Simulation summary

Q: What does rev-vdW-DF2//r2SCAN+rVV10 give for the etch step (*N)(*O)2Si(NH2) + HCl(g) → (*N)(*O)SiCl(NH2) + *OH (HCl breaking the Si-O back bond) on a-Si₂N₂O slab carrying 1.7 NH₂, 3.4 OH and 3.4 NH per nm² of surface (at the Si that starts bonded to O at 1.63, O at 1.64, N at 1.71 and N at 1.72 Å, whose 1.63 Å bond breaks, 1.18 nm² cell) (remark: r2SCAN+rVV10 missed its lab check on barriers; a higher saddle may lie on the way; its edge-sharing tetrahedra may be unusually reactive; one patch of a glass that a learned potential made; one site of one small amorphous model; the saddle covers only a later part of the step; the surface is metastable, as it has a lower form)?
A: The E_TS (relative to separated reactants) is 0.40 eV.

Q: What does LAK on r2SCAN geometries give for an O atom (neighbours Ga at 1.80 Å (which has 4 O), Ga at 1.82 Å (4 O), In at 2.20 Å (6 O); 2.54 Å from the defect) at an O vacancy (charge +2; the missing O was bonded to 1 In and 2 Ga; nearest metals Ga at 2.6 Å, In at 2.7 Å, In at 2.9 Å, Ga at 2.9 Å and Ga at 3.5 Å) in amorphous In-Ga oxide (In:Ga = 2:1) (remark: such values missed their lab check; a learned potential made the glass; includes a lasting rearrangement of the glass)?
A: The ¹⁷O quadrupolar coupling constant C_Q is 4.90 MHz and the quadrupolar asymmetry parameter η_Q is 0.28.

Q: What does r2SCAN + T-matrix and Boltzmann transport give for a Niᵢ center in zinc blende AlP (neutral, 1e20 defects/cm³) (remark: this method missed its lab check; rough, as an atom is too loosely held to be harmonic)?
A: The κ_L reduction at 300 K is 40 % and the 1/κ_defective − 1/κ_pristine at 300 K is 6.4 m K/kW.

Task: estimate the ωB97X-D3(BJ) result for gaseous WF4I2.
Answer: dipole moment 0.00 D

Q: What does HSE give for the Sr_Hf-Hᵢ associate in HfO₂ in Pca2₁ (in its lowest form at each charge) (remark: not checked against measurements)?
A: The lowest principal value of the force dipole tensor at defect charge q = -1, Fermi level at the top of the valence band (positive when it dilates the crystal) is 15.0 eV, the intermediate principal value of the elastic dipole tensor (positive = expansive) for charge state -1, Fermi level at the VBM is 21.8 eV and the P_max(q = -1, E_F = E_VBM), largest eigenvalue of the elastic dipole tensor (positive = expansion) is 26.1 eV.

Q: What does r2SCAN+rVV10 give for a 4-atom Nb cluster on Rh(111) (unreacted with the surface) (remark: this method missed its lab check; the slab's magnetism may be an artefact)?
A: The flat-lying to heaped or upright conversion energy is 1.45 eV.

Q: What does RPBE+D4 give for Ta at the coincidence interface of Mo(110) with two sheets of graphene (one solute atom per 1.12 nm², matched at 16:22 surface cells, rotated by 6.2°, graphene strained by -0.1% and -2.6%) (remark: the same calculation in r2SCAN missed its lab check; an idealized interface, with no sites tried inside the graphene; its dispersion energy is unsure; its electronic state is unsure)?
A: The Rice–Wang ΔW_sep per solute atom (solute on the graphene fracture surface, < 0 if embrittling) is 7.15 eV.

Task: estimate the PBEsol on r2SCAN geometries result for interstitial iridium diffusion in Zr in P6₃/mmc (remark: not checked against measurements; a lower path may be missing).
Answer: dissolution energy of Ir at the rate-limiting saddle point (reference: bulk iridium) 0.61 eV